larsenite (PbZnSiO4) was studied in r²SCAN shifted to the HSE06 gap, where its onset of direct absorption at 1 per μm equals 4.75 eV, its calculated onset above band gap equals 0.48 eV, its onset of direct absorption at 10 per μm equals 5.32 eV, its direct absorption at 589 nm equals 0.00 per μm and its efficiency of an ideal solar cell 0.5 μm thick by direct absorption equals 0.0 %.

Within r²SCAN+rVV10 shifted to the HSE06 gap, C20H16N2O (#2) is found to have an onset of direct absorption at 1 per μm of 3.85 eV, a calculated onset above band gap of 0.05 eV, an onset of direct absorption at 10 per μm of 4.15 eV, a direct absorption at 589 nm of 0.00 per μm and an efficiency of an ideal solar cell 0.5 μm thick by direct absorption of 0.2 %.

Within r²SCAN+rVV10 shifted to the HSE06 gap, Li2SnGeCl6 (#146) is found to have an onset of direct absorption at 1 per μm of 4.81 eV, a calculated onset above band gap of 0.04 eV, an onset of direct absorption at 10 per μm of 4.88 eV, a direct absorption at 589 nm of 0.00 per μm and an efficiency of an ideal solar cell 0.5 μm thick by direct absorption of 0.0 %.

HgMoCl5 (#2) was studied in r²SCAN+U+rVV10 shifted to the HSE06 gap, where its onset of direct absorption at 1 per μm equals 3.56 eV, its calculated onset above band gap equals 0.30 eV, its onset of direct absorption at 10 per μm equals 3.89 eV, its direct absorption at 589 nm equals 0.00 per μm and its efficiency of an ideal solar cell 0.5 μm thick by direct absorption equals 1.1 %.

Within r²SCAN shifted to the HSE06 gap, Li2Tl3NpF9 (P-3m1) is found to have an onset of direct absorption at 1 per μm of 4.93 eV, a calculated onset above band gap of 1.14 eV, an onset of direct absorption at 10 per μm of 6.66 eV, a direct absorption at 589 nm of 0.00 per μm and an efficiency of an ideal solar cell 0.5 μm thick by direct absorption of 0.0 %.

RbK(BH4)2 (#166) was studied in r²SCAN shifted to the HSE06 gap, where its onset of direct absorption at 1 per μm equals 7.61 eV, its calculated onset above band gap equals 0.26 eV, its onset of direct absorption at 10 per μm equals 7.68 eV, its direct absorption at 589 nm equals 0.00 per μm and its efficiency of an ideal solar cell 0.5 μm thick by direct absorption equals 0.0 %.

Sr2Co(SeO3)2Cl2 (#14) was studied in r²SCAN+U shifted to the HSE06 gap, where its onset of direct absorption at 1 per μm equals 5.10 eV, its calculated onset above band gap equals 0.29 eV, its onset of direct absorption at 10 per μm equals 5.98 eV, its direct absorption at 589 nm equals 0.00 per μm and its efficiency of an ideal solar cell 0.5 μm thick by direct absorption equals 0.0 %.

Within r²SCAN+rVV10 shifted to the HSE06 gap, PmBr2Cl (Cmcm) (remark: 4f levels left out) is found to have an onset of direct absorption at 1 per μm of 4.64 eV, a calculated onset above band gap of 0.51 eV, an onset of direct absorption at 10 per μm of 5.07 eV, a direct absorption at 589 nm of 0.00 per μm and an efficiency of an ideal solar cell 0.5 μm thick by direct absorption of 0.0 %.

Cs3SrZn2F9 (#164) was studied in r²SCAN shifted to the HSE06 gap, where its onset of direct absorption at 1 per μm equals 7.82 eV, its calculated onset above band gap equals 0.53 eV, its onset of direct absorption at 10 per μm equals 8.56 eV, its direct absorption at 589 nm equals 0.00 per μm and its efficiency of an ideal solar cell 0.5 μm thick by direct absorption equals 0.0 %.

Within r²SCAN+rVV10 shifted to the HSE06 gap, C11H12Cl2 (P-1) is found to have an onset of direct absorption at 1 per μm of 5.28 eV, a calculated onset above band gap of 0.11 eV, an onset of direct absorption at 10 per μm of 5.33 eV, a direct absorption at 589 nm of 0.00 per μm and an efficiency of an ideal solar cell 0.5 μm thick by direct absorption of 0.0 %.

CsMoF4 (#14) was studied in r²SCAN+U shifted to the HSE06 gap, where its onset of direct absorption at 1 per μm equals 4.79 eV, its calculated onset above band gap equals 1.13 eV, its onset of direct absorption at 10 per μm equals 4.85 eV, its direct absorption at 589 nm equals 0.00 per μm and its efficiency of an ideal solar cell 0.5 μm thick by direct absorption equals 0.0 %.

Within r²SCAN+U shifted to the HSE06 gap, NaCo(CO3)2 (R-3) is found to have an onset of direct absorption at 1 per μm of 4.23 eV, a calculated onset above band gap of 0.06 eV, an onset of direct absorption at 10 per μm of 4.28 eV, a direct absorption at 589 nm of 0.00 per μm and an efficiency of an ideal solar cell 0.5 μm thick by direct absorption of 0.0 %.